DFT results

At the optB88-vdW//rev-vdW-DF2 level, the step in which adsorbed CH3C(C)C(CH)CH2 and adsorbed O react to give adsorbed CH3C(C)C(C)CH2 and adsorbed OH on Ru(10-15) (remark: the same calculation in rev-vdW-DF2 missed its lab check) shows an activation barrier from the separately adsorbed reactants of 1.35 eV. According to r2SCAN+rVV10//rev-vdW-DF2, atomic Cl adsorbed on Ir(111) precovered with 16.5 Si per nm² (1.03 nm² cell) (remark: the same calculation in rev-vdW-DF2 missed its lab check on clean surfaces; the layer has a lower arrangement that the search missed; the layer is metastable) has an adsorption energy (negative if bound) of -3.91 eV and a change in adsorption energy from the clean surface (positive if weaker) of -0.51 eV. According to LAK on r2SCAN geometries, an O atom (bonded to 2 In and 1 Ga; 3.02 Å from the defect) at interstitial H (charge -1; as a hydroxyl; nearest metals Ga at 2.4 Å, In at 2.6 Å, Ga at 2.7 Å, Zn at 2.8 Å and In at 3.3 Å) in amorphous InGaZnO4 (remark: such values missed their lab check; a learned potential made the glass; it may ionize in a larger cell; metals trap two of the electrons, and in HSE06 such forms are almost never as stable as charge +1) has a quadrupole coupling C_Q of ¹⁷O of 5.54 MHz. At the r2SCAN+rVV10 level, ZnMe2 adsorbed on bare C54-TiSi2(001) (not dissociated, surface concentration 0.64E14 cm-2) (remark: not checked against measurements; the thin slab distorts; the surface is metastable, as it has a lower form) shows an adsorption energy (negative if bound) of -2.04 eV.